DFT results

formula, case, theory, remark, Gibbs free energy of the fourth transition state (Si-N bond cleavage) relative to the separated reactants at 25 °C [kJ/mol]
aqueous cleavage of the Si-N bond of SiF3-NHSiH3 (a cluster model of silicon nitride) by water (helped by NH4⁺), "plus 3 explicit H2O, etchant conc. 1 M, proceeding associatively", ωB97M-V/C-PCM//B3LYP-D4, "this method missed its lab check; no saddle was found, so a constrained structure stands in for it", 12.5